DFT results

orthorhombic FeNiB₂ (No. 26), +0.75% biaxial strain in the (001) plane by revPBE (remark: doubtful) → DOS within ~0.2 eV of EF 0.192 states/eV per atom
rhombohedral Ga₂AlAs₃ (No. 146) by PBE+D3(BJ) → hole conductivity effective mass (directional harmonic mean) 0.134 m_0